Calculated properties

compound; symmetry; functional; result
WInOCl4; #12; r2SCAN+rVV10; "mass density 4.825 g/cc; average nearest-neighbour interatomic distance 2.339 Å; lattice parameter along the a axis 11.94 Å; unit-cell parameter b 3.781 Å; c lattice constant 7.364 Å; β (conventional cell) 109.0 °"
SnMgSe2; #26; DFT-HSE06; "mass density 3.848 g/cc; average nearest-neighbour interatomic distance 2.587 Å; lattice parameter along the a axis 4.165 Å; unit-cell parameter b 9.672 Å; c lattice constant 6.447 Å; average Sn-site bond length (3 nearest neighbors) 2.743 Å"